First-principles data

Crystal	Case	Theory	Remark	Result
Al(CH3)3(ads) → Al(CH3)2(ads) + CH3(ads) on the Al-terminated (110) surface of Al3Ta at a N(CH3)2 precoverage of 3.6 nm⁻²	surface cell area 1.4 nm²	harmonic transition-state theory on RPBE//rev-vdW-DF2	the layer rearranges into a higher form than its reference, and a lower one may exist; the saddle has no imaginary mode on a rigid slab; the barrier may be too low, as DFT didn't follow the whole path; the saddle is mainly another motion than the bond's breaking	log10 of the backward rate constant in s⁻¹ (300 °C, per site at unit coverages) 4.2
(111) surface of CoSi2, terminated by a Si-Co-Si trilayer and initially bare, after adsorbing 12.8 Cl per square nanometre	reaction Cl(g) → Cl(surface), 1.10 nm² surface cell	rev-vdW-DF2//r2SCAN+rVV10	not checked against measurements; a rebuilt layer, which a real surface needn't reach	mean reaction energy (from zero up to this coverage) -3.12 eV
amorphous 3:1:2 indium-gallium-zinc oxide	Zn atom (neighbours O at 1.94, 2.04 and 2.06 Å; H at 1.62 Å; nearest metal In at 3.02 Å; 1.62 Å from the defect) at an O vacancy holding one H (charge -1; as H on metal; the missing O was bonded to 1 In, 1 Ga and 2 Zn; nearest metals Ga at 2.0 Å, Zn at 2.1 Å, Zn at 2.1 Å, In at 2.5 Å and Ga at 3.3 Å)	LAK on r2SCAN geometries	such values missed their lab check; a learned potential made the glass; it may ionize in a larger cell; metals trap two of the electrons, and in HSE06 such forms are almost never as stable as charge +1	quadrupole coupling C_Q of ⁶⁷Zn 25.8 MHz; field-gradient asymmetry η 0.60
nitrided Si(110)/SiO2 stack	Si atom (bonded to 1 O at 1.64 Å and 3 Si at 2.35 to 2.38 Å; bonded to the added O; 1.1 Å into the Si from the interface) at an N dangling bond (backed by two Si) with O in place of the N (charge 0; 0.1 Å into the amorphous SiO2 from the interface) in a stack	r2SCAN ΔSCF on HSE06 geometries	atoms' shifts narrowly missed their lab check; one small model of the interface; the frozen core made Si's shifts 12% too large in test molecules	core-level Si 2p binding-energy shift (relative to the mean line inside the Si without the defect) 0.76 eV
amorphous In-Ga-Zn oxide (In:Ga:Zn = 1:1:2)	O atom (bonded to 2 Ga and 1 Zn; 2.83 Å from the defect) at interstitial H (charge +1; as a hydroxyl; nearest metals Zn at 2.4 Å, Zn at 2.6 Å, Ga at 2.6 Å, In at 2.8 Å and Ga at 2.8 Å)	DFT-r2SCAN	such values missed their lab check; a learned potential made the glass	quadrupole coupling C_Q of ¹⁷O 5.53 MHz; field-gradient asymmetry η 0.52
zinc blende gallium monoarsenide	Ni(Ga), charge state 0, 3 unpaired spins	HSE06 (partly with r2SCAN force constants) + T-matrix and Boltzmann transport	the same calculation in r2SCAN missed its lab check; leaves out scattering by the defect's spin or reorientation; from a small supercell, whose images affect the defect strongly	threshold defect concentration (lowering the lattice thermal conductivity at 300 K by 10%) 1.1e+19 cm⁻³; threshold defect concentration (lowering the lattice thermal conductivity at 300 K by 50%) 2.2e+20 cm⁻³
corundum (aluminum(III) oxide)	Ge(Al)-Zn(Al) complex, charge +1, spin 1/2, about C1 symmetry, nucleus: Al with 6 O at 1.85 to 1.95 Å, 1.86 Å from the atom with the most spin	PBEsol on HSE06 geometries	the isotropic part lacks core polarization	isotropic ²⁷Al hyperfine coupling a -8.19 MHz; axial ²⁷Al hyperfine coupling b (A∥ = a + 2b) -0.43 MHz
a free-standing (001) film of 6 cation layers cut from monoclinic (P21/c) Hf0.5Zr0.5O2	Hf and Zr in alternate planes, 2×1 cell, bare, doped with 2 Ga for Hf and 1 O vacancy per 53 Å² cell, dopants in the second cation layer at the face with the lower vacuum level before doping	one-shot HSE06 on r2SCAN+rVV10 orbitals and geometries	the same calculation in r2SCAN+rVV10 missed its lab check; includes a lasting rearrangement of the host; the doped film is only metastable with the dopants in the middle	segregation energy from the film's middle (negative if favorable) -0.316 eV per Ga
Si(111) with a monolayer of Br (one on each outermost Si atom)	etch step (*Si)3SiBr + H2O(g) → (*Si)3Si(OH) + HBr(g) (H2O replacing Br), 1.15 nm² surface cell	r2SCAN+rVV10	this method missed its lab check on barriers; a higher saddle may lie on the way	activation barrier (from the adsorbed state) 1.60 eV; transition-state energy (relative to the separated reactants) 1.42 eV; reverse barrier (from the adsorbed products) 1.67 eV
amorphous MgSiO3 network	reaction Si-O + H2 → Si-H + H-O of one molecule with one Si-O bond, at the TS of a bond of 1.73 Å taken as typical, attacked Si having 4 O neighbours, leaving O having 2 Si and 1 Mg neighbours at 94° and 158° from the bond	r2SCAN+rVV10	a learned potential made the glass; other bonds change too; a higher saddle may lie on the way	Bader charge of the attacked Si 3.14 e; Bader charge of the leaving O -1.55 e; Bader charge of the molecule's attacking H -0.37 e; Bader charge of the transferred H 0.28 e
aqueous equilibrium [Pt(SO4)(H2O)3] + SO4²⁻ ⇌ [Pt(SO4)2(H2O)2]²⁻ + H2O	ligand, in any protonation state: sulfate	ωB97M-V/SMD//B3LYP-D4 with 12 explicit outer waters plus a DLPNO-CCSD(T) correction found without them	the same calculation in ωB97M-V/SMD missed its lab check; the method's mean absolute error on like measurements is 2.3 log units	log10 of the binding constant at 25 °C 2.6
adsorbed Zn(C2H5)2 on Mo(110) (cyclopentadienyl precoverage 2.3 nm⁻²)	surface cell area 1.75 nm²	r2SCAN+rVV10//rev-vdW-DF2	the same calculation in rev-vdW-DF2 missed its lab check on clean surfaces; an adsorbed state may be short-lived; it may split as it lands; the clean surface's cell may differ in width	change in adsorption energy from the clean surface (positive if weaker) 0.21 eV
product complex of the gas-phase ligand exchange Mo(N(CH3)2)4 + Al(CH3)3 → Mo(N(CH3)2)3(CH3) + Al(N(CH3)2)(CH3)2	singlet state	r2SCAN-D4//ωB97X-D3(BJ) (ωB97X-V for some structures)	not checked against measurements; spin-contaminated	enthalpy at 298 K relative to the separated reactants -96.0 kJ/mol
SiO2(101) (α-cristobalite, 4.9 single silanols/nm²)	band of the Si-O stretch of OH bonded to Si (2 modes per cell) at the reacting site before the step O-Ru(C5H5)* + H2O + H2O → O-Ru(OH)* + CpH + H2O (earlier: RuCp2 binds at O-H and loses Cp as CpH), cell area 1.6 nm²	rev-vdW-DF2	-	mean length of the stretching bonds 1.643 Å
amorphous HfSiO4 network	reaction Si-O + CH3OH → Si-OCH3 + H-O of one molecule with one Si-O bond, bond length 1.6 Å, one bond selected for a low transition-state energy, attacked Si (CN: 4 O), leaving O (CN: 1 Si, 1 Hf) at 151° to the Si–O bond, molecule beside the bond, not yet reacted	r2SCAN+rVV10	a learned potential made the glass; other bonds change too	distance from the attacked Si to the leaving O 1.60 Å; distance from the attacked Si to the molecule's O 4.02 Å; distance from the molecule's O to the transferred H 0.98 Å; distance from the leaving O to the transferred H 4.43 Å
amorphous InZnO_x (In/Zn = 2/1)	O atom (neighbours Zn at 1.91 Å (which has 4 O), Zn at 1.92 Å (4 O), In at 2.09 Å (5 O), Zn at 2.11 Å (5 O); 3.36 Å from the defect) at an O vacancy holding one H (charge -1; as H on metal; the missing O was bonded to 3 In; nearest metals In at 1.9 Å, In at 2.0 Å, In at 2.7 Å, Zn at 3.0 Å and Zn at 3.1 Å)	DFT-r2SCAN	such values missed their lab check; a learned potential made the glass; it may ionize in a larger cell; metals trap two of the electrons, and in HSE06 such forms are almost never as stable as charge +1	quadrupole coupling C_Q of ¹⁷O 2.69 MHz; field-gradient asymmetry η 0.41
the reactant complex of the gas-phase ligand exchange Rh(EtCp)(chd) + AlCl3 → Rh(chd)Cl + Al(EtCp)Cl2	singlet; chd: 1,3-cyclohexadiene	ωB97X-D3(BJ)	-	entropy at 298 K and 1 bar relative to the separated reactants -175.3 J/(mol K); total Hirshfeld charge on the first reactant's atoms 0.35 e
lone Ge ad-atom on Cu(100)	-	r2SCAN+rVV10	this method missed its lab check on barriers	hopping diffusion barrier in the easiest direction 0.743 eV; barrier for exchange with a surface atom 0.783 eV
polar o-HfO2 with 12.5% of the cations replaced by Ti	epitaxial constraint: polar phase (001), biaxial strain 0%, orientation of lowest energy for this phase, 1 SQS, Hf28Ti4O64	r2SCAN+rVV10	-	volume per cation site 32.54 Å³; mean in-plane stress (positive if tensile) 0.0 GPa
nitrided SiO2 film on the polar 4H-SiC surfaces	C atom (bonded to 2 H at 1.09 Å and 2 Si at 1.93 to 1.97 Å; bonded to the added H; 1.3 Å into the amorphous SiO2 from the interface at the Si face (0001) of 4H-SiC) at interstitial H (charge 0; spin moment 1 μB; 1.5 Å into the amorphous SiO2 from the interface at the Si face (0001) of 4H-SiC) in a stack	PBEsol ΔSCF on HSE06 geometries	atoms' shifts narrowly missed their lab check; one small model of the interface; includes a wider rearrangement of the stack; atoms move off their sites	initial-state part of the C 1s shift (relative to the same atom without the defect) -0.83 eV; final-state (screening) part of the C 1s shift (relative to the same atom without the defect) 0.81 eV
gaseous Cr(acac)2	name: bis(acetylacetonato)chromium	G0W0@ωB97X-D3(BJ)//ωB97X-D3(BJ)	not checked against measurements	binding energy of occupied level 1 (counted from the highest, with levels of like energy grouped) 7.6 eV; binding energy of occupied level 2 (counted from the highest, with levels of like energy grouped) 8.0 eV; binding energy of occupied level 3 (counted from the highest, with levels of like energy grouped) 8.2 eV; binding energy of occupied level 4 (counted from the highest, with levels of like energy grouped) 8.4 eV; binding energy of occupied level 5 (counted from the highest, with levels of like energy grouped) 8.6 eV; binding energy of occupied level 6 (counted from the highest, with levels of like energy grouped) 9.2 eV
amorphous In-Zn oxide (In:Zn = 5:1)	In atom (bonded to 5 O; to 6 O without the defect; 2.50 Å from the defect) at an O vacancy holding two H (charge +2; as one H on metal and a hydroxyl; the missing O was bonded to 2 In and 1 Zn; nearest metals Zn at 1.9 Å, In at 2.3 Å, In at 2.5 Å, Zn at 2.7 Å and In at 3.4 Å)	HSE06 on r2SCAN geometries	such values missed their lab check, which had only other elements; a learned potential made the glass	quadrupole coupling C_Q of ¹¹⁵In -250 MHz
single Zn atom adsorbed at the B step edge (triangular microfacet) of Ru(0001)	-	transition-state theory on RPBE with PBEsol's prefactor	the same calculation in r2SCAN+rVV10 missed its lab check on barriers	rate per path of hopping along the step's foot (25 °C) 1.1e+07 s⁻¹; rate per path of hopping along the step's foot (100 °C) 1.3e+08 s⁻¹; rate per path of hopping along the step's foot (250 °C) 2.1e+09 s⁻¹; rate per path of hopping along the step's foot (400 °C) 9.7e+09 s⁻¹
a 3-atom Nb cluster on graphene	lowest heaped or upright form	r2SCAN+rVV10	-	shortest Nb-Nb distance within the cluster 2.33 Å; shortest distance to a surface C atom 2.47 Å; net Bader charge on the cluster 1.05 e; net Hirshfeld spin moment on the cluster 1.3 μB; adhesion energy against the free cluster frozen in this shape (positive if bound) 2.23 eV